F substituting for O in amorphous HfO₂ sandwiched between Ru(0001) electrodes, within the amorphous HfO₂ layer, d = 4.0 Å from the electrode's outermost plane, interface 1, 3 Hf neighbours, 10.5×10¹³ cm^-2
functional: LAK
remark: one site in one model; the defect moves or rebonds away from this site
number of Bader electrons that the electrode gains from the defect: 0.51
Bader charge of the F atom: -0.80 e

gas-phase reaction of Ta(N(CH₃)₂)5 with CH₃OH to form Ta(N(CH₃)₂)4(CH₃O) and HN(CH₃)₂
functional: ωB97X-D3(BJ)
Ta-N distance (reacting bond in the first reactant): 2.02 Å
Ta-N Mayer bond order (reacting bond in the first reactant): 1.10
Hirshfeld charge on the Ta in the first reactant: 0.73 e
H-O distance (reacting bond in the second reactant): 0.96 Å
H-O Mayer bond order (reacting bond in the second reactant): 0.98

In-Ga-O in the amorphous phase (In:Ga at. ratio 1:5), O atom (bonded to 1 In and 2 Ga at 1.84 to 2.14 Å) (the higher in coupling of 2 such), sample 3, generated by quenching, no defect introduced
functional: HSE06 on r2SCAN geometries
remark: such values missed their lab check; a learned potential made the glass
quadrupole coupling C_Q of ¹⁷O: 6.06 MHz

ZrS₂ (101̄0) surface (P3̄m1, No. 164), 1T polytype, sulfur-terminated on both sides, 15.9 Å slab relaxed in a 1×1 cell, cut across a 1.06 Å interplanar gap
functional: r2SCAN+rVV10
remark: may be a surface state
depth of the highest filled level below the vacuum level: 6.73 eV

AlAs (F4̄3m, No. 216), constant hydrostatic P = −2 GPa, tension ∥ [111], other σij relaxed, σ and ε referenced to the state under P alone
functional: r2SCAN
strain enthalpy (at 1% tensile strain): 1.0 meV/atom
strain enthalpy (at 2.5% tensile strain): 6.0 meV/atom
strain enthalpy (at 5% tensile strain): 23.2 meV/atom
strain enthalpy (at 7.5% tensile strain): 50.2 meV/atom
strain enthalpy (at 10% tensile strain): 85.4 meV/atom
strain enthalpy (at 12.5% tensile strain): 126.6 meV/atom

m-HfO₂(1̄11) bearing 2.3 nm⁻² terminal and 2.3 nm⁻² bridging OH, then with F substituted for OH at 3.1 nm⁻², recoil ejection of F from the surface, fluorine at a depth of 0.81 Å from the slab's highest atom, attached through 2 F–Hf bonds, recoiling perpendicularly outward, 0 K, 1.31 nm² cell
functional: r2SCAN molecular dynamics
remark: not checked against measurements; it probably comes clear as an ion, and the cost of making it neutral is counted
threshold recoil energy: 7.79 eV
ratio of the threshold recoil energy to the frozen-atom removal energy: 1.11

homogeneous gas-phase protolytic reaction between Ga(C₂H₅)(NH₂)₂ and NH₃ producing Ga(NH₂)₃ and C₂H₆
functional: PBE0-D3(BJ)//ωB97X-D3(BJ)
remark: the same calculation in ωB97M-V missed its lab check on activation energies
activation enthalpy at 298 K (from separated reactants, singlet path): 93.3 kJ/mol

BI₃(ads) → BI₂(ads) + I(ads) on the Mo(321) surface
functional: harmonic transition-state theory on RPBE//rev-vdW-DF2
remark: an adsorbate has partly split; the saddle is mainly another motion than the bond's breaking; a reactant or product has no intact minimum; further bonds break past the saddle
log10 of the forward rate constant in s⁻¹ (200 °C): 12.2
log10 of the forward rate constant in s⁻¹ (300 °C): 12.2
log10 of the forward rate constant in s⁻¹ (400 °C): 12.3